{"compound": "amorphous Zn0.7Zr0.3O1.3/GaN gate stack", "method": "dielectric-dependent PBE0", "remark": "a learned potential made the glass", "calculated Eg (insulator) [eV]": 4.202}